Simulation summary

| Formula | Case | Theory | Remark | Energy relative to the bulk β (C2/m) phase and free H2O at 0 K [meV per cation] |
|---|---|---|---|---|
| freestanding 6-cation-layer (001) slab cleaved from bulk C2/m β-Ga$_2$O$_3$ | indexing cell 12.2 × 3.0 × 5.8 Å, surface cell 2×1, H$_2$O coverage per face: 5 per 37 Å² | LDA on r²SCAN+rVV10 geometries | not checked against measurements | -345.8 |